First-principles data

formula; system; theory; remark; result
bare C54-TiSi2(001); "reaction Ru(PhEt)(Et-chd) → C16H21Ru* + H* (by C-H scission, with further changes of bonds; Ru(PhEt)(Et-chd) = (1-ethyl-1,4-cyclohexadiene)(ethylbenzene)ruthenium), 1.57 nm² cell"; r2SCAN+rVV10; "crowded by its periodic images; other bonds change too; the slab has a lower form"; "C–H separation at the saddle point for the bond that breaks 1.51 Å; lower bound on the saddle-point imaginary frequency 805 cm-1; zero-point vibrational energy (ZPVE) correction to the transition-state energy vs separated reactants -0.21 eV"
bare W(110) slab; "reaction [C4H9S]* + ZrCp(NMe2)3 → NMe2* + [C4H9S]Zr(C5H5)(NMe2)2 (ZrCp(NMe2)3 = (cyclopentadienyl)tris(dimethylamido)zirconium) at a full inhibitor layer of butanethiol (bound by BuSH → C4H9S* + ½ H2; 6.1 per nm²), 1.48 nm² surface unit cell, gas-phase pressure of 10 Pa"; transition-state theory on r2SCAN+rVV10; "not checked against measurements; an inhibitor lifts off the surface, over an unknown barrier; from a constrained structure, not a true saddle; the final products' energy is unknown; with estimated vibrations"; "common logarithm of the net per-site reaction rate in s⁻¹ at 150 °C, competition from other reactions ignored -105.2; common logarithm of the net per-site reaction rate in s⁻¹ at 250 °C, competition from other reactions ignored -86.5; common logarithm of the net per-site reaction rate in s⁻¹ at 350 °C, competition from other reactions ignored -73.7"